DFT results

Ga vacancy near the interface of an Al2O3 layer on an In0.5Ga0.5As(110) substrate, 9.1 Å into the In0.5Ga0.5As from interface 2, the lower (110) face of In0.5Ga0.5As against Al2O3, at a site bonded to 4 As by DFT-HSE06 (remark: one site in one model; one charge is only metastable; the defect moves or rebonds away from this site; this method missed its lab check; includes rebonding) → optical (vertical) defect level for charge +2 → +1, referenced to the valence band edge of In0.5Ga0.5As 0.23 eV, reorganisation energy released in charge state +1 after vertical charge transition from +2 0.71 eV, 1D configuration coordinate offset ΔQ, charge states +2/+1 32.1 amu^½ Å